First-principles data

Calculations on CaAl2C2 [P-3m1] (at 4 GPa) with r2SCAN yield a ΔV/V0 of -2.818 %. Calculations on MgNb2Ni3 [P4/mmm] (on the lattice of MgNb2Ir3) with r2SCAN yield an average distance from each atom to its closest neighbor of 2.714 Å and a mean Ni-site bond distance (CN = 12) of 2.820 Å. Calculations on Sr2CaSbBr2Cl [P4/mmm] with PBEsol+D3 yield a hole effective mass mh* harmonically averaged over directions of 0.278 m0, a Voigt–Reuss–Hill shear modulus of 19.35 GPa, a modulus of elasticity (Hill average) of 48.40 GPa, a C11 of 80.70 GPa, a C12 of 6.30 GPa and a C13 of 6.97 GPa. Calculations on epsilon-indium monoselenide [P6̄m2] with PET-OMAD-S+D3(BJ) (machine-learned potential) yield a V/N of 27.3 Å^3/atom. With r2SCANh, we obtain for Mg₅ZnS₂Se₂Te₂ [P1] a computed Eg^dir of 2.894 eV. With r2SCAN, we obtain for MgCd₅Te₆ [R3] a low-frequency dielectric constant of 9.8. Calculations on ordered YBr₂I₀.₅Cl₀.₅ [Cm] with r2SCAN+D3(BJ) yield a lowest Γ-point phonon frequency excluding acoustic modes (imaginary reported as negative) of 41.15 cm-1. With r2SCAN+D3(BJ)-ATM, we obtain for KZn2BS3Cl2 [R32] (remark: without LO-TO splitting) an ω_max(Γ) of 860 cm-1.